Simulation summary

Calculations on Hf6TaIn5 (Cmmm) with r2SCAN yield a mean atomic volume of 21.2 Å3/atom. With r2SCAN, we obtain for LaNi12B6 (Cmc21) an average net Bader charge per La atom of 1.68 e, an average net Bader charge per Ni atom of 0.01 e and an average net Bader charge per B atom of -0.29 e. Calculations on Li2NpPuS4 (P2/m) with r2SCAN yield an opposite-spin valence band edge below the VBM of 2.22 eV and an energy of the other spin channel's band edge above the conduction band minimum of 0.83 eV. Calculations on CaLaCr2O6 (Pmn21) with r²SCAN+U yield an elastic constant C11 of 281 GPa, an elastic constant C12 of 129 GPa, an elastic constant C13 of 142 GPa, an elastic constant C22 of 310 GPa, an elastic constant C23 of 133 GPa and an elastic constant C33 of 329 GPa. Calculations on Mg14FeZn (P-6m2) with r2SCAN yield a Fe-3d N(E_F) per eV per Fe atom of 1.53 and a Zn-3d N(E_F) per eV per Zn atom of 0.004. Calculations on LaAu4Zn9 (I4/mcm) with r2SCAN yield a Drude plasma energy ħΩ_p of 3.95 eV, an RMS Fermi velocity of 5.12 ×10⁵ m/s, a product of resistivity and mean free path of 17.7 ×10⁻¹⁶ Ω m², a minimum unscreened plasma frequency of 3.87 eV, a largest principal plasma frequency of 3.98 eV and a resistivity–mean free path product along the best axis of 17.6 ×10⁻¹⁶ Ω m². With r2SCAN, we obtain for AgAu4Zn2 (I4/mmm) a real part of the dielectric constant at a wavelength of 633 nm of -19 and an Im(ε) at 633 nm of 11. Calculations on Ca6RhAg5 (Cmmm) with r2SCAN yield an Im ε_inter at ħω = 3 eV of 3.9 and an Im ε_inter at ħω = 5 eV of 4.3. With r²SCAN+U shifted to the HSE06 gap, we obtain for Ag2CoScF7 (Imma) a refractive index along the a axis at 589 nm of 1.63, a b-axis refractive index at 589 nm of 1.62 and a refractive index along the c axis at 589 nm of 1.62. Calculations on K3Pb2Cl8 (P-1) with r²SCAN+rVV10 yield a formation energy from the elements of -1.67 eV/atom. Calculations on NiTeSe4 (C2/m) with r²SCAN+rVV10 yield an elastic constant C11 of 41.1 GPa, an elastic constant C12 of 23.7 GPa, an elastic constant C13 of 33.8 GPa, an elastic constant C22 of 110 GPa, an elastic constant C23 of 27.9 GPa and an elastic constant C33 of 73.6 GPa. Calculations on YMgGa3 (Cmcm) with r2SCAN yield an average net Bader charge per Y atom of 1.65 e, an average net Bader charge per Mg atom of 1.54 e and an average net Bader charge per Ga atom of -1.06 e. With r²SCAN+rVV10, we obtain for Li3Sr2USe6 (C2/m) a net magnetization of 0.00 μ_B/atom. Calculations on alpha-LaSc3(BO3)4 with r2SCAN yield a minimum B–O interatomic distance of 1.37 Å, a minimum Sc–O interatomic distance of 2.04 Å and a minimum La–O interatomic distance of 2.46 Å. With r2SCAN, we obtain for Mg2Ru2P (P4/mbm) a mean atomic volume of 15.6 Å3/atom. Calculations on Sc3Mg7 (C2/m) with r2SCAN yield a Mg–Mg nearest-neighbor distance of 3.04 Å and a minimum Sc–Mg interatomic distance of 3.05 Å. Calculations on RbAg2AsS4 (I222) with r²SCAN+rVV10 yield an electric field gradient (EFG) V_zz at arsenic nuclei of -1.02 ×10²¹ V/m², an As quadrupolar asymmetry parameter η_Q of 0.75, a modulus of the arsenic nuclear quadrupole coupling e²Qq/h of 7.65 MHz, a max. NQR freq. (As) of 4.17 MHz, an electric field gradient (EFG) V_zz at sulfur nuclei of 20.6 ×10²¹ V/m² and a S quadrupolar asymmetry parameter η_Q of 0.54. Calculations on TaNi6Al (P63/mmc) with r2SCAN yield an electric field gradient (EFG) V_zz at tantalum nuclei of -4.49 ×10²¹ V/m², a Ta quadrupolar asymmetry parameter η_Q of 0.00, a modulus of the tantalum nuclear quadrupole coupling e²Qq/h of 345 MHz, a max. NQR freq. (Ta) of 73.8 MHz and an electric field gradient (EFG) V_zz at aluminum nuclei of -0.03 ×10²¹ V/m². Calculations on Sc2ZrGaC (P4/mmm) with r2SCAN yield an average net Bader charge per Sc atom of 1.52 e, an average net Bader charge per Zr atom of 1.41 e, an average net Bader charge per Ga atom of -2.08 e and an average net Bader charge per C atom of -2.38 e. Calculations on CaYAl4 (F-43m) with r2SCAN yield a Drude plasma energy ħΩ_p of 4.34 eV, an RMS Fermi velocity of 5.40 ×10⁵ m/s and a product of resistivity and mean free path of 15.6 ×10⁻¹⁶ Ω m². Calculations on CH7F5N4Zr (Pnma) with r²SCAN+rVV10 yield a density-of-states mass of conduction electrons of 18 mₑ, a 300 K effective density of conduction-band states N_C of 1.9e+21 cm⁻³, a CB1–CB2 separation of 0.00 eV, a hole effective mass m_p* of 36 mₑ, a hole density-of-states effective mass of 21 mₑ and a hole effective density of states (Nv) at 300 K of 2.5e+21 cm⁻³. With r2SCAN, we obtain for Cu10Mn2Sb4S13 (I-42m) a VB1–VB2 splitting in the spin channel of the VBM of 0.00 eV. With r2SCAN, we obtain for Ba2AgSn3 (Fmmm) an elastic constant C11 of 88.7 GPa, an elastic constant C12 of 17.0 GPa, an elastic constant C13 of 35.5 GPa, an elastic constant C22 of 52.9 GPa, an elastic constant C23 of 15.4 GPa and an elastic constant C33 of 95.5 GPa. With r2SCAN, we obtain for Ag6TeF12 (R-3) an electric field gradient (EFG) V_zz at silver nuclei of 2.14 ×10²¹ V/m², an Ag quadrupolar asymmetry parameter η_Q of 0.87, an electric field gradient (EFG) V_zz at tellurium nuclei of 1.17 ×10²¹ V/m² and a Te quadrupolar asymmetry parameter η_Q of 0.00.